DFT results

Compound & System & Functional & Remark & Result \\
\hline
oxygen vacancy occupied by one hydrogen atom in amorphous InGaZnO4 (quench rate 3 K/ps) & - & HISS & a learned potential made the glass; not checked against measurements; in r2SCAN it would probably ionise first at some sites & site-to-site standard deviation of the lowest H hopping barrier, metal-to-metal hops, q = +1 0.74 eV; σ over sites of the lowest single-hop barrier for metal-bonded H to hydroxyl, charge +1 0.30 eV \\
isolated slab with 6 metal-atom layers built from bulk ferroelectric Pca21 HfO2 in the (010) orientation & polar c axis, 2 NH substituting for O per face in a 26 Å² surface cell & r2SCAN+rVV10 & not checked against measurements; sensitive to the arrangement of H; the k-mesh can miss a band edge & E_vac − E_CBM(bulk) averaged over both faces 0.96 eV \\